Calculated properties

| Formula | Symmetry | Method | Theoretical minimum direct band gap [eV] |
|---|---|---|---|
| AuScS2 | P63/mmc | HSE06 | 2.15 |